crystal & symmetry & case & method & remark & result \\
\hline
trigonal Cd$_5$MgSTe$_5$ & P3m1 & Bi$_\text{S}$, 1 in 4 & HSE06 & doubtful & computed maximum gap around the Fermi energy 0.603 eV \\
(110) double perovskite CdBa$_2$TeO$_6$ surface & - & 8.8 Å film & HSE06 & - & electron affinity χ 4.2 eV \\
(0001) hexagonal Ta$_3$Te$_4$ surface & P6$_3$/m & 5.3 Å film & HISS & doubtful: it includes the strain energy of another functional's geometry & surface energy γ 0.7 J/m² \\
(11-20) rhombohedral NiPtHf$_2$Si$_2$ surface & R3m & 8.3 Å film & r²SCAN & - & computed lowest direct band-gap energy E$_{dir}$ 0.248 eV \\
Fr2AsP2 & Fmmm & neutral P vacancy, 30-atom cell & vdW-DF2 & doubtful & computed maximum gap around the Fermi energy 0.344 eV \\
monoclinic SnKFI$_2$ & P2$_1$/m & ultrathin sheet, 1 layer & SevenNet-0+D3(BJ) (machine-learned potential) & - & enthalpy of formation -1.6 eV atom⁻¹ \\
trigonal Cd$_3$Mg$_3$S$_2$Se$_4$ & P3m1 & Al$_\text{Cd}$ (next to 3 S and 1 Se), 1 in 12 & r²SCAN & doubtful: the moment doesn't fit the electron count, so bands are partly filled on this k-mesh & total magnetization of the cell 0.778 μ_B; max. atomic spin moment m$_s$ 0.045 μ_B \\
YbHg2 & P6/mmm & - & r²SCAN & - & a-axis length 4.903 angstrom \\
orthorhombic MoSSe & Pmma & - & PBEsol+DMFT & - & maximum long-time d-shell magnetic moment in the paramagnetic phase 0.000 μ_B; largest unscreened (instantaneous) d-shell local moment 1.744 μ_B \\
trigonal Zn$_2$Cd$_4$S$_5$Se & P3m1 & Sb$_\text{Cd}$ (site 1 of 4), 1 in 12 & r²SCAN & - & a-axis length 4.036 angstrom; lattice parameter c 20.56 angstrom; average nearest-neighbor distance at the 4-coordinate dopant site 2.764 angstrom; per-atom volume change ΔV/V$_0$ 0.897 % \\
(001) tetragonal Sn$_6$Rh$_4$La surface & I-42m & 9.6 Å film & HSEsol & - & computed band gap 0.0 eV \\
Ru$_6$WTi$_5$ & - & film with its surfaces parallel to the (001) planes, about 13 Å thick ({110} on the underlying cubic axes), with Ir for the outermost Ru & SG4 & - & mean density of states in a window of roughly ±0.2 eV centred on E$_F$ 0.467 states/eV per atom \\